Calculated properties

Formula & Space group & Case & Method & Remark & Result & experiment \\
\hline
ZrCo5 & F-43m & Au substituting for Co (16-fold site), 1 in 20 & LDA & doubtful: it includes the strain energy of another functional's geometry & ΔE_sub -0.55 eV & - \\
BaScTe3 & C2/m, #12 & (110) face, 11.0 Å film & HISS+SOC & - & EA 2.62 eV & - \\
Ca2MnI6 & R-3, #148 & two-dimensional structure, 1 layer & optB88-vdW & - & maximum atom-resolved spin moment 4.590 μB & - \\
Cr9Li2Si16 & C2, #5 & middle pair & PBEsol & doubtful: the moment doesn't fit the electron count, so bands are partly filled on this k-mesh & total magnetic moment per cell 2.911 μB; maximum atom-resolved spin moment 0.374 μB & - \\
RhCoP & P4/nmm & (100) surface, 14.0 Å film & r2SCAN+rVV10 & - & surface formation energy 2.52 J m⁻² & - \\
Li2PtBr6 & P-31m, #162 & two-dimensional structure, 3 layers & LDA & - & E_vac − E_VBM 7.08 eV & - \\
VMnAl2 & F-43m & - & SevenNet-0 (machine-learned potential) & - & lowest optical-branch frequency at the BZ center (negative for an imaginary mode) 123.7 1/cm & - \\
Mg2SiO4 & I-42d & N substituting for O, 1 in 24 & HSE06 & - & calculated widest DOS gap near the Fermi level E_F 3.347 eV; calculated E_gap (HOMO-LUMO) 3.347 eV; total magnetic moment per cell 1 μB; maximum atom-resolved spin moment 0.609 μB & undoped Mg2SiO4 (forsterite, Pnma): optical gap 7.5 eV (single crystal, onset of absorption, possibly excitonic, band gap may be higher, optical transmission) \\
Fe2Pt & - & (001) film, about 11 Å thick & HSE06 & - & magnetic moment 2.28 μB per atom & - \\
NbW3S7Se & P3m1, #156 & neutral sulfur interstitial (S_i), 36-atom cell, from the pure elements & PET-MAD-S 1.6 (machine-learned potential) & doubtful: it includes the strain energy of another functional's geometry & formation enthalpy 2.06 eV & - \\
L10 VPt & - & - & HSE06 & doubtful: it includes the strain energy of another functional's geometry & E_form -0.67 eV per atom & - \\
PdAsS & P213, #198 & bromine substituting for sulfur (Br_S), 1 in 8 & HSE03 & - & electronic DOS in a window of about ±0.4 eV centered on the Fermi energy 0.320 states/eV per atom & - \\
Nb2VMo & F-43m, #216 & (110) face, 4.5 Å film & HSEsol & doubtful: it includes the strain energy of another functional's geometry & surface formation energy 2.67 J m⁻² & - \\
In3PAs2 & P63mc, #186 & neutral vacancy on the phosphorus sublattice (V_P), 36-atom cell, from the pure elements & rMS-RPBEl & doubtful: it includes the strain energy of another functional's geometry & formation enthalpy 2.15 eV & - \\
MgLa2Au3Ga4 & P-4m2 & neutral Mg interstitial, 30-atom cell & AM05 & - & electronic DOS in a window of about ±0.4 eV centered on the Fermi energy 0.436 states/eV per atom & - \\
Ca3Ga2P4 & C2/c, #15 & - & r2SCAN+D3(BJ) & - & orientationally averaged effective hole mass (harmonic average) 0.321 m_e & - \\
HfRhAl & Pnma, #62 & indium substituting for aluminum (In_Al), 1 in 8 & HSE06 & - & ΔE_sub 1.02 eV & - \\
ordered In0.5Al0.5P0.5As0.5 & P-4m2, #115 & neutral antisite aluminum on the phosphorus sublattice (Al_P), 32-atom cell, from the pure elements & PET-OMAD-S+D3(BJ) (machine-learned potential) & - & formation enthalpy 3.25 eV & - \\
LaCuRhGe2 & I-4m2, #119 & (100) face, 8.4 Å film & r2SCAN & - & electronic DOS in a window of about ±0.2 eV centered on the Fermi energy 0.567 states/eV per atom & - \\
Sr3Cu2O7 & I4/mmm, #139 & barium substituting for strontium (Ba_Sr) (9-fold site), 1 in 12 & r2SCAN & - & electronic DOS in a window of about ±0.4 eV centered on the Fermi energy 0.490 states/eV per atom & - \\
Ag3AsSe4 & Pmn21 & - & HLE17 & - & calculated energy band gap 0.50 eV & - \\
L12 AuCu3 & Pm-3m, #221 & zinc substituting for gold (Zn_Au), 1 in 8 & PBEsol & - & electronic DOS in a window of about ±0.4 eV centered on the Fermi energy 0.308 states/eV per atom & - \\
Ca2Cu4GeAs3 & C222 & Pb substituting for As (4-fold site), 1 in 9 & HSE06 & - & ΔE_sub 0.91 eV & - \\
MnPt2Sn4 & R-3m, #166 & (0001) face, 9.1 Å film & r2SCAN & - & workfunction 4.13 eV & - \\
TaVSi & P4/nmm, #129 & (100) face, 15.8 Å film & r2SCAN+SOC & - & surface formation energy 2.94 J m⁻² & - \\
zinc-blende Si0.5Ge0.5 & - & copper substituting for silicon (Cu_Si), 1 in 27 & r2SCAN & doubtful & ΔE_sub 1.53 eV & - \\
ScRu2Ga2 & P4/mbm, #127 & - & HSE06 & - & electronic DOS in a window of about ±0.4 eV centered on the Fermi energy 0.282 states/eV per atom & - \\
FePd2Cu & P4/mmm, #123 & (110) face, 5.8 Å film & PBEsol+DMFT & - & largest persistent d-electron local moment in the paramagnet 2.996 μB; largest instantaneous d-electron local moment 3.083 μB & - \\
ordered Mg0.75Hg0.25S & P-43m, #215 & bismuth substituting for magnesium (Bi_Mg), 1 in 12 & r2SCAN+D3(BJ) & - & ΔE_sub 4.69 eV & - \\
LiAlO2 & I41/amd & (110) surface, 6.9 Å film & r2SCAN & - & EA 1.69 eV & - \\
Ca9In4 & I4/m, #87 & (101) face, 9.8 Å film & HSE06 & - & calculated energy band gap 0.00 eV & - \\
Cs2LiMnH6 & P-3, #147 & neutral manganese interstitial (Mn_i), 30-atom cell & r2SCANh & - & calculated widest DOS gap near the Fermi level E_F 1.716 eV; calculated E_gap (HOMO-LUMO) 1.716 eV; total magnetic moment per cell 9 μB; maximum atom-resolved spin moment 4.065 μB & - \\